Computed values

A neutral Rh vacancy (V_{Rh}) in Rh2La3 (space group #148) (Rh-rich environment, 30 atoms per supercell) was studied in r²SCAN, where its defect formation enthalpy ΔHf equals 1.7 eV.
Within HSE, a neutral Sr vacancy in SrRuP (space group P4/nmm) (24-atom cell, from the pure elements) (remark: doubtful: it includes the strain energy of another functional's geometry) is found to have a defect formation enthalpy ΔHf of 2.2 eV.